Simulation summary

C7H3AgN2O6 in P21/c, no. 14, (010) surface plane, terminated by O over ON | r2SCAN+rVV10 | surface formation energy 0.18 J m⁻²
(110) Nb<sub>5</sub>Te<sub>4</sub> surface in I4/m, Te-terminated, with Nb beneath | DFT-r2SCAN | work function 3.85 eV
silicon diphosphate in P6<sub>3</sub>/m, F at the O position, 12i site, fractional coordinates 0.06, 0.33, 0.09, growth regime where this defect forms most readily | r2SCAN with HSE06 band edges | defect formation enthalpy with the Fermi energy at midgap 1.50 eV
(110) MnFeGa surface in I4mm, MnFeGa-terminated, with MnFeGa beneath | DFT-r2SCAN | work function 4.68 eV